[LAK on r2SCAN geometries] a-InZnO (In:Zn = 2:1), In atom (neighbours O at 2.04, 2.10, 2.12, 2.21 and 2.24 Å; nearest metal In at 3.21 Å; 3.35 Å from the defect) at an O vacancy holding two H (charge +1; as two H on metals; the missing O was bonded to 3 In and 1 Zn; nearest metals In at 2.2 Å, In at 2.2 Å, In at 2.5 Å, Zn at 2.6 Å and In at 3.3 Å) (remark: a learned potential made the glass; the structure isn't a minimum in HSE06; the isotropic part lacks core polarization; this form is never the stable one in HSE06): A_iso(¹¹⁵In) = -24.4 MHz, principal ¹¹⁵In hyperfine coupling constant of least magnitude = -15.9 MHz, A_mid(¹¹⁵In) (hyperfine principal value of intermediate magnitude) = -28.3 MHz, ¹¹⁵In hyperfine coupling tensor principal component (largest in magnitude) = -28.9 MHz
[HSE06 on r2SCAN geometries] low-density non-crystalline InGaZnO4 (mass density 5.24 g/cm³), In atom (neighbours O at 2.05, 2.09, 2.10 and 2.16 Å; H at 1.97 Å; nearest metal Ga at 2.94 Å; 1.97 Å from the defect) at an O vacancy holding one H (charge 0; as H on metal; the missing O was bonded to 1 Ga and 2 Zn; nearest metals Ga at 1.7 Å, Zn at 1.8 Å, Zn at 1.8 Å, In at 3.1 Å and Zn at 3.5 Å) (remark: not checked against measurements; a learned potential made the glass; it may ionize in a larger cell; this method's Ga and In couplings were 30 to 70% too small in two measured radicals; the isotropic part lacks core polarization; this form is never the stable one in HSE06): A_iso(¹¹⁵In) = 462 MHz, principal ¹¹⁵In hyperfine coupling constant of least magnitude = 438 MHz, A_mid(¹¹⁵In) (hyperfine principal value of intermediate magnitude) = 440 MHz, ¹¹⁵In hyperfine coupling tensor principal component (largest in magnitude) = 507 MHz
[LAK on r2SCAN geometries] amorphous In-Ga-Zn oxide (In:Ga:Zn = 3:1:1), In atom (neighbours O at 2.09, 2.09, 2.16 and 2.24 Å; H at 2.23 Å; nearest metal Ga at 2.83 Å; 2.1 Å from the defect) at an O vacancy holding one H (charge 0; as H on metal; the missing O was bonded to 2 In, 1 Ga and 1 Zn; nearest metals In at 2.0 Å, In at 2.1 Å, In at 2.5 Å, Zn at 2.6 Å and Ga at 3.2 Å) (remark: not checked against measurements; a learned potential made the glass; the isotropic part lacks core polarization; this form is never the stable one in HSE06): A_iso(¹¹⁵In) = 1259 MHz, principal ¹¹⁵In hyperfine coupling constant of least magnitude = 1211 MHz, A_mid(¹¹⁵In) (hyperfine principal value of intermediate magnitude) = 1213 MHz, ¹¹⁵In hyperfine coupling tensor principal component (largest in magnitude) = 1354 MHz
[HSE06 on r2SCAN geometries] amorphous multicomponent oxide with In, Ga and Zn cations in a mole ratio of 1:2:1, In atom (neighbours O at 2.07, 2.19, 2.19, 2.20 and 2.21 Å; nearest metal Zn at 3.06 Å; 2.4 Å from the defect) at an O vacancy holding one H (charge 0; as H on metal; the missing O was bonded to 2 In and 1 Ga; nearest metals Zn at 1.7 Å, Ga at 1.9 Å, In at 2.4 Å, In at 2.5 Å and In at 3.8 Å) (remark: not checked against measurements; a learned potential made the glass; it may ionize in a larger cell; this method's Ga and In couplings were 30 to 70% too small in two measured radicals; the isotropic part lacks core polarization; this form is never the stable one in HSE06): A_iso(¹¹⁵In) = 116 MHz, principal ¹¹⁵In hyperfine coupling constant of least magnitude = 113 MHz, A_mid(¹¹⁵In) (hyperfine principal value of intermediate magnitude) = 114 MHz, ¹¹⁵In hyperfine coupling tensor principal component (largest in magnitude) = 123 MHz
[HSE06 on r2SCAN geometries] amorphous multicomponent oxide with In, Ga and Zn cations in a mole ratio of 1:3:6, In atom (neighbours O at 2.03, 2.05, 2.09 and 2.17 Å; nearest metal Zn at 3.01 Å; 3.83 Å from the defect) at an O vacancy (charge +1; the missing O was bonded to 1 In, 1 Ga and 1 Zn; nearest metals In at 2.1 Å, Ga at 2.2 Å, Zn at 2.4 Å, Zn at 3.2 Å and Ga at 3.2 Å) (remark: not checked against measurements; a learned potential made the glass; it may ionize in a larger cell; this method's Ga and In couplings were 30 to 70% too small in two measured radicals; the isotropic part lacks core polarization; this form is never the stable one in HSE06): A_iso(¹¹⁵In) = 175 MHz, principal ¹¹⁵In hyperfine coupling constant of least magnitude = 173 MHz, A_mid(¹¹⁵In) (hyperfine principal value of intermediate magnitude) = 173 MHz, ¹¹⁵In hyperfine coupling tensor principal component (largest in magnitude) = 180 MHz
[r2SCAN meta-GGA] amorphous multicomponent oxide with In, Ga and Zn cations in a mole ratio of 3:1:2, In atom (neighbours O at 2.04, 2.07, 2.07, 2.19 and 2.39 Å; nearest metal Ga at 2.89 Å; 4.41 Å from the defect) at an O vacancy holding two H (charge +1; as two H on metals; the missing O was bonded to 2 In, 1 Ga and 1 Zn; nearest metals In at 2.1 Å, In at 2.1 Å, Ga at 2.3 Å, Zn at 2.8 Å and Ga at 3.3 Å) (remark: a learned potential made the glass; this method's Ga and In couplings were 30 to 70% too small in two measured radicals; the isotropic part lacks core polarization; this form is never the stable one in HSE06): A_iso(¹¹⁵In) = 57.2 MHz, principal ¹¹⁵In hyperfine coupling constant of least magnitude = 52.3 MHz, A_mid(¹¹⁵In) (hyperfine principal value of intermediate magnitude) = 52.8 MHz, ¹¹⁵In hyperfine coupling tensor principal component (largest in magnitude) = 66.6 MHz
[HSE06 on r2SCAN geometries] amorphous multicomponent oxide with In, Ga and Zn cations in a mole ratio of 2:1:1, In atom (neighbours O at 2.14, 2.15, 2.17, 2.17 and 2.45 Å; nearest metal Ga at 3.16 Å; 2.24 Å from the defect) at an O vacancy (charge +1; the missing O was bonded to 3 In and 1 Zn; nearest metals In at 2.1 Å, Zn at 2.2 Å, In at 2.2 Å, In at 2.6 Å and Ga at 3.3 Å) (remark: not checked against measurements; a learned potential made the glass; it may ionize in a larger cell; this method's Ga and In couplings were 30 to 70% too small in two measured radicals; the isotropic part lacks core polarization; this form is never the stable one in HSE06): A_iso(¹¹⁵In) = 1461 MHz, principal ¹¹⁵In hyperfine coupling constant of least magnitude = 1431 MHz, A_mid(¹¹⁵In) (hyperfine principal value of intermediate magnitude) = 1433 MHz, ¹¹⁵In hyperfine coupling tensor principal component (largest in magnitude) = 1518 MHz
[LAK on r2SCAN geometries] a-InGaO (In:Ga = 2:1), metal with the most spin at an O vacancy (charge +1) (remark: not checked against measurements; a learned potential made the glass; the isotropic part lacks core polarization; such forms are almost never the stable ones; most sites may ionize in a larger cell; some sites aren't minima in HSE06): isotropic ¹¹⁵In hyperfine coupling (mean over 9 sites where that is In) = 2507 MHz, isotropic ¹¹⁵In HFCC (minimum over 9 sites with In as that atom) = 1427 MHz, A_iso(¹¹⁵In) (max. of 9 sites where that metal is In) = 4243 MHz, scatter (1σ) of the isotropic ¹¹⁵In hyperfine coupling (over 9 sites where that is In) = 982 MHz
[HSE06 on r2SCAN geometries] amorphous multicomponent oxide with In, Ga and Zn cations in a mole ratio of 3:2:1, In atom (neighbours O at 2.10, 2.12, 2.12, 2.17 and 2.19 Å; nearest metal Ga at 3.00 Å; 3.94 Å from the defect) at an O vacancy (charge +1; the missing O was bonded to 1 In, 1 Ga and 2 Zn; nearest metals Ga at 1.9 Å, Zn at 2.2 Å, Zn at 2.2 Å, In at 2.4 Å and In at 3.5 Å) (remark: not checked against measurements; a learned potential made the glass; it may ionize in a larger cell; this method's Ga and In couplings were 30 to 70% too small in two measured radicals; the isotropic part lacks core polarization; this form is never the stable one in HSE06): A_iso(¹¹⁵In) = 103 MHz, principal ¹¹⁵In hyperfine coupling constant of least magnitude = 101 MHz, A_mid(¹¹⁵In) (hyperfine principal value of intermediate magnitude) = 101 MHz, ¹¹⁵In hyperfine coupling tensor principal component (largest in magnitude) = 108 MHz
[HSE06 on r2SCAN geometries] a-InGaO (In:Ga = 1:2), In atom (neighbours O at 2.08, 2.10, 2.13 and 2.20 Å; nearest metal Ga at 3.16 Å; 2.15 Å from the defect) at an O vacancy (charge +1; the missing O was bonded to 1 In and 2 Ga; nearest metals Ga at 1.7 Å, In at 2.1 Å, Ga at 2.5 Å, In at 3.1 Å and Ga at 3.6 Å) (remark: not checked against measurements; a learned potential made the glass; this method's Ga and In couplings were 30 to 70% too small in two measured radicals; the isotropic part lacks core polarization; this form is never the stable one in HSE06): A_iso(¹¹⁵In) = 1467 MHz, principal ¹¹⁵In hyperfine coupling constant of least magnitude = 1411 MHz, A_mid(¹¹⁵In) (hyperfine principal value of intermediate magnitude) = 1413 MHz, ¹¹⁵In hyperfine coupling tensor principal component (largest in magnitude) = 1578 MHz
[r2SCAN meta-GGA] a-InZnO (In:Zn = 1:1), In atom (neighbours O at 2.15, 2.19, 2.20, 2.21, 2.21 and 2.29 Å; nearest metal Zn at 2.98 Å; 5.6 Å from the defect) at an O vacancy (charge +1; the missing O was bonded to 2 In and 1 Zn; nearest metals In at 2.0 Å, Zn at 2.1 Å, In at 2.3 Å, In at 3.1 Å and Zn at 3.8 Å) (remark: not checked against measurements; a learned potential made the glass; it may ionize in a larger cell; this method's Ga and In couplings were 30 to 70% too small in two measured radicals; the isotropic part lacks core polarization; this form is never the stable one in HSE06): A_iso(¹¹⁵In) = 64.8 MHz, principal ¹¹⁵In hyperfine coupling constant of least magnitude = 63.3 MHz, A_mid(¹¹⁵In) (hyperfine principal value of intermediate magnitude) = 63.5 MHz, ¹¹⁵In hyperfine coupling tensor principal component (largest in magnitude) = 67.5 MHz
[r2SCAN meta-GGA] amorphous In-Ga-Zn oxide (In:Ga:Zn = 10:1:1), In atom (neighbours O at 2.04, 2.11, 2.14, 2.19 and 2.19 Å; nearest metal In at 3.11 Å; 2.82 Å from the defect) at interstitial H (charge 0; as H on metal; nearest metals Zn at 1.7 Å, In at 2.2 Å, In at 2.8 Å, In at 3.0 Å and Ga at 3.2 Å) (remark: a learned potential made the glass; the structure isn't a minimum in HSE06; this method's Ga and In couplings were 30 to 70% too small in two measured radicals; the isotropic part lacks core polarization; this form is never the stable one in HSE06): A_iso(¹¹⁵In) = -36.5 MHz, principal ¹¹⁵In hyperfine coupling constant of least magnitude = -35.3 MHz, A_mid(¹¹⁵In) (hyperfine principal value of intermediate magnitude) = -36.3 MHz, ¹¹⁵In hyperfine coupling tensor principal component (largest in magnitude) = -37.8 MHz
[r2SCAN meta-GGA] amorphous multicomponent oxide with In, Ga and Zn cations in a mole ratio of 2:1:2, In atom (neighbours O at 2.16, 2.18, 2.18, 2.18 and 2.22 Å; nearest metal Zn at 3.05 Å; 1.96 Å from the defect) with the most spin in its sphere at an O vacancy (charge +1; the missing O was bonded to 2 In and 1 Zn; nearest metals In at 2.0 Å, In at 2.1 Å, Zn at 2.3 Å, Zn at 2.9 Å and Ga at 3.6 Å) (remark: not checked against measurements; a learned potential made the glass; it may ionize in a larger cell; this method's Ga and In couplings were 30 to 70% too small in two measured radicals; the isotropic part lacks core polarization; this form is never the stable one in HSE06): A_iso(¹¹⁵In) = 1791 MHz, principal ¹¹⁵In hyperfine coupling constant of least magnitude = 1742 MHz, A_mid(¹¹⁵In) (hyperfine principal value of intermediate magnitude) = 1744 MHz, ¹¹⁵In hyperfine coupling tensor principal component (largest in magnitude) = 1886 MHz
[LAK on r2SCAN geometries] amorphous multicomponent oxide with In, Ga and Zn cations in a mole ratio of 2:3:1, In atom (neighbours O at 2.12, 2.13, 2.15, 2.21 and 2.24 Å; nearest metal Ga at 3.05 Å; 2.33 Å from the defect) at an O vacancy (charge +1; the missing O was bonded to 2 In and 2 Ga; nearest metals Ga at 1.9 Å, In at 2.3 Å, Ga at 2.5 Å, In at 2.8 Å and In at 3.6 Å) (remark: not checked against measurements; a learned potential made the glass; it may ionize in a larger cell; the isotropic part lacks core polarization; this form is never the stable one in HSE06): A_iso(¹¹⁵In) = 251 MHz, principal ¹¹⁵In hyperfine coupling constant of least magnitude = 237 MHz, A_mid(¹¹⁵In) (hyperfine principal value of intermediate magnitude) = 239 MHz, ¹¹⁵In hyperfine coupling tensor principal component (largest in magnitude) = 276 MHz
[HSE06 on r2SCAN geometries] amorphous In-Ga-Zn oxide (In:Ga:Zn = 4:2:3), In atom (neighbours O at 2.08, 2.10, 2.11 and 2.13 Å; nearest metal Zn at 3.02 Å; 4.91 Å from the defect) at an O vacancy (charge +1; the missing O was bonded to 2 In and 2 Zn; nearest metals In at 1.9 Å, Zn at 2.2 Å, In at 2.3 Å, Zn at 2.6 Å and In at 3.4 Å) (remark: not checked against measurements; a learned potential made the glass; this method's Ga and In couplings were 30 to 70% too small in two measured radicals; the isotropic part lacks core polarization; this form is never the stable one in HSE06): A_iso(¹¹⁵In) = 35.4 MHz, principal ¹¹⁵In hyperfine coupling constant of least magnitude = 34.5 MHz, A_mid(¹¹⁵In) (hyperfine principal value of intermediate magnitude) = 34.6 MHz, ¹¹⁵In hyperfine coupling tensor principal component (largest in magnitude) = 37.1 MHz
[LAK on r2SCAN geometries] amorphous multicomponent oxide with In, Ga and Zn cations in a mole ratio of 1:3:2, metal with the most spin at an O vacancy (charge +1) (remark: not checked against measurements; a learned potential made the glass; the isotropic part lacks core polarization; such forms are almost never the stable ones; some sites may ionize in a larger cell): isotropic ¹¹⁵In hyperfine coupling (mean over 10 sites where that is In) = 3329 MHz, isotropic ¹¹⁵In HFCC (minimum over 10 sites with In as that atom) = 2190 MHz, A_iso(¹¹⁵In) (max. of 10 sites where that metal is In) = 4731 MHz, scatter (1σ) of the isotropic ¹¹⁵In hyperfine coupling (over 10 sites where that is In) = 864 MHz, isotropic ¹¹⁵In hyperfine coupling (mean over the 5 sites where it's bonded to 4 O) = 3800 MHz, isotropic ¹¹⁵In hyperfine coupling (mean over the 4 sites where it's bonded to 5 O) = 2830 MHz